{"formula": "Ga8 Pd4 Y1", "sg": "#139", "case": "Sn atom occupying a Ga lattice site (SnGa) (14-fold site), 12.5% Sn substitution", "xc": "optB86b-vdW", "mean density of states in a window of roughly ±0.4 eV centred on E_F [states/eV per atom]": 0.359}
{"formula": "Ba2MgAsSb", "case": "(100) film, about 10 Å thick (on the ordered crystal's own axes), with Ca for the outermost Ba", "xc": "DFT (r2SCAN)", "calculated bandgap energy [eV]": 1.2}
{"formula": "Ag1 Au1 Cl6 Fr2 (100) surface", "sg": "#139", "case": "slab thickness = 7.2 Å", "xc": "DFT (PBEsol)", "E_surf [J/m²]": 0.1}
{"formula": "Cu1 Pd12 Sn3", "sg": "#123", "case": "Ge atom occupying a Sn lattice site (GeSn) (site 1 of 2), on 1 of 6 sublattice sites", "xc": "hybrid DFT (HSE06)", "mean density of states in a window of roughly ±0.4 eV centred on E_F [states/eV per atom]": 0.433}